Computed values

monoclinic AgCdInSe₃ (space group Cm, monoclinic) by MACE-MPA-0+D3(BJ) (machine-learned potential) → frequency of the lowest Γ-point optical mode (negative values denote imaginary frequencies) 22.72 cm^-1
tetragonal Ti₆RhCu (space group I4/mmm, tetragonal) by DFT (PBEsol) → frequency of the lowest Γ-point optical mode (negative values denote imaginary frequencies) 120.6 cm^-1
monoclinic In₃Ga₂As₅ (space group C2, monoclinic) by DFT (PBEsol) → frequency of the lowest Γ-point optical mode (negative values denote imaginary frequencies) 63.72 cm^-1
Hf4CN3 (space group P4/mmm) by DFT (PBEsol) → frequency of the lowest Γ-point optical mode (negative values denote imaginary frequencies) 109.0 cm^-1